amorphous InGaZnO4, O atom (bonded to 1 In and 2 Ga; 2.88 Å from the defect) at an O vacancy holding two H (charge 0; as two H on metals; the missing O was bonded to 3 In and 1 Zn; nearest metals In at 1.8 Å, Zn at 2.0 Å, In at 2.2 Å, In at 2.6 Å and Ga at 3.5 Å) by HSE06 on r²SCAN geometries (remark: such values missed their lab check; a learned potential made the glass; includes a lasting rearrangement of the glass) -> ¹⁷O quadrupole coupling C_Q (eQV_zz/h) 5.57 MHz